Calculated properties

GaAl7N8 (Cm), Ni_Al defect, an ordered alloy, on the 2a site with 4 N neighbours at a mean 1.90 Å by DD-RSH-CAM → shortest Ni–N bond length, q = +1 1.88 Å, Ni off-site displacement, q = +1 0.09 Å, shortest Ni–N bond length, q = 0 1.92 Å, Ni off-site displacement, q = 0 0.00 Å, shortest Ni–N bond length, q = -1 2.03 Å, Ni off-site displacement, q = -1 0.03 Å
Ta3N5 (Cmcm), interstitial Ni by r²SCAN → shortest Ni–N bond length, q = +4 2.01 Å, shortest Ni–N bond length, q = +3 1.86 Å, shortest Ni–N bond length, q = +2 2.14 Å, shortest Ni–N bond length, q = +1 1.94 Å